First-principles data

Formula	Symmetry	Functional	Bulk modulus K [GPa]
SnCuZr2	P4/mmm	HSE06 hybrid DFT	110
Ti4Zr4Si3Ge	I4mm	PET-OMAD-S (machine-learned potential)	122
Al2RuPt	Fm-3m	DFT (PBEsol)	220
NaLi2BiI6	R3	PET-OMat-S (machine-learned potential)	15